Calculated properties

tetragonal MnPt6Au (space group P4/mmm) was studied in DFT (r2SCAN), where its magnetic moment per atom equals 0.0 μ_B/atom.

orthorhombic K2S3O6 (space group Pnma) was studied in DFT (r2SCAN), where its DOS effective mass m_d* of the conduction band equals 5.3 m_e, its CB effective density of states at room temperature equals 3.1e+20 cm^-3, its energy offset of the second conduction band from the first equals 0.00 eV, its hole mass equals 6.0 m_e, its density-of-states mass m_d* for holes equals 6.8 m_e and its valence-band effective DOS at room temperature equals 4.5e+20 cm^-3.